compound & symmetry & theory & remark & result \\
\hline
hexachlorobenzene (C6Cl6) & P2_1/c & HSE06+D3(BJ) & doubtful & hole mass (harmonic mean over directions) 2.077 m_e \\
Pd5Ag2Te & I4mm & HISS & - & volume 16.6 Å³/atom \\
C10H12N2 & Cc & HSE06+D3(BJ) & - & calculated band gap 3.90 eV \\
MnFe2Si3 & Cmmm & DFT (PBEsol) & - & lowest optical phonon at the zone centre (negative if imaginary) 198.9 cm⁻¹ \\